crystal  symmetry  case  method  remark  result
orthorhombic Ru$_5$Ir  Amm2  -  HSE06  doubtful: it includes the strain energy of another functional's geometry  energy of formation -0.03 eV per atom
tetragonal ordered PbSe$_{0.5}$S$_{0.5}$  P$\bar{4}$m2  -  RPA@r2SCAN  -  energy of formation -0.35 eV per atom
trigonal ordered Zn$_{0.5}$Hg$_{0.5}$S$_{0.5}$Se$_{0.5}$  P3m1  -4.5% equibiaxial strain in (10$\bar{1}$0), other strain components zero  r2SCAN  -  lowest optical phonon at the zone centre (negative if imaginary) 20.73 cm⁻¹
rhombohedral Li$_2$CaMgF$_6$  R3  -  vdW-DF  -  mean electron mass 0.62 electron masses
orthorhombic MnNi$_2$  Pnma  -  PBEsol  -  energy of formation -0.08 eV per atom
monoclinic W$_3$ReO$_{12}$  Cm  -  rSCAN  -  density of states within about 0.4 eV of the Fermi level 0.121 states/eV per atom
LiK2F6  P-62m  -  PBEsol+D3(BJ)  doubtful: it includes the strain energy of another functional's geometry  energy of formation -1.65 eV per atom
Ba2Sr2Zn  I4/mmm  -  r2SCAN  -  density of states within about 0.2 eV of the Fermi level 1.172 states/eV per atom
orthorhombic ordered Mg$_{0.5}$Zn$_{0.5}$Te  Pmn2$_1$  -  r2SCAN  -  volume 31.1 Å³ per atom
tetragonal ordered CuIn$_{0.5}$Ga$_{0.5}$S$_2$  I$\bar{4}$2m  -  TASK  -  mean electron mass 0.20 electron masses
trigonal K$_2$AlF$_6$  P$\bar{3}$m1  under 5 GPa pressure  r2SCAN  -  change in volume -9.816 %
trigonal TiMoVO$_6$  P$\bar{3}$1c  in the TiMoTaO$_6$ lattice  TASK  -  largest spin moment on one atom 1.806 μB
hexagonal Cr$_3$GaC$_2$  P6$_3$/mmc  -  HISS  -  net moment 1.27 μB per atom
Pb3CdTe4  R-3m  +1.2% biaxial strain in the (0001) plane  HSE06  -  strain normal to the (0001) plane -1.245 %
triclinic ordered SnS$_{1.5}$Se$_{0.5}$  P$\bar{1}$  (001) in-plane biaxial strain of -1.2%  rev-vdW-DF2  doubtful  mean electron mass 0.35 electron masses
Ba1 Ca1 Ge1 S4  P21/m, No. 11  -1% uniaxial strain along [100]  LAK  -  theoretical smallest direct gap 3.348 eV
monoclinic Li$_7$Ni$_3$  C2/m  in the Pd$_7$Ni$_3$ lattice  PBEsol  -  density of states within about 0.2 eV of the Fermi level 0.509 states/eV per atom
rhombohedral Tl$_4$MnSnF$_{12}$  R$\bar{3}$m  under 2 GPa pressure  SevenNet-0 (machine-learned potential)  -  volume 17.2 Å³ per atom
tetragonal CaCoGe  P4/nmm  under 6 GPa pressure  PBEsol+DMFT  -  largest lasting moment of a d shell in the paramagnet 0.186 μB; largest instantaneous moment of a d shell 1.387 μB; mass enhancement of the quasiparticles 1.241
monoclinic Ag$_5$Mg$_3$  C2/m  in the Ag$_5$Ga$_3$ lattice  HSE03  -  theoretical band gap 0.00 eV
orthorhombic AgFe$_2$SbTe$_4$  Aem2  -  PBEsol  not the ground state  density of states within about 0.4 eV of the Fermi level 0.950 states/eV per atom; spin polarisation near the Fermi level -46.86 %; largest spin moment on one atom 2.550 μB; energy relative to the I-42m order -7.138 meV/atom
HfTi3C2N2  R-3m  -  PBEsol  without LO-TO splitting  top optical phonon 702 cm⁻¹
tetragonal MnFeNi$_4$Ga$_2$  P4/mmm  -  r2SCAN  -  density of states within about 0.2 eV of the Fermi level 0.410 states/eV per atom; spin polarisation near the Fermi level -18.27 %; largest spin moment on one atom 3.735 μB
hexagonal RhCo$_6$Pt  P$\bar{6}$m2  -  PET-OMat-S (machine-learned potential)  without LO-TO splitting  top optical phonon 253 cm⁻¹